SnSi2O6 in C2
functional: r²SCAN
formation energy: -2.49 eV per atom

AuCuBa in P-6m2
functional: GGA-PBE
formation energy: -0.46 eV per atom

W2AlLiO8 in C2/c
functional: r²SCAN
formation energy: -2.57 eV per atom

chalcopyrite CuBSe2
functional: r²SCAN
formation energy: -0.19 eV per atom